hydroxyl-covered monoclinic HfO2(-111) with OH densities of 2.3 nm⁻² (terminal) and 2.3 nm⁻² (bridging), surface O atom (bonded to 2 H and Hf; donating an H bond to O; 0.1 Å above the adsorbate-free surface's top heavy atom) beside intact adsorbed SnCl4, θ = 0.76 nm⁻² | PBEsol ΔSCF on r2SCAN+rVV10 geometries (remark: its lab check passed, but had no case like this; a bond of the surface opens) | E_B(O 1s) (adsorbate-free surface E_vac = 0, calibrated to one experimental line): 538.68 eV | O 1s chemical shift referenced to the substrate's own O 1s line: 3.33 eV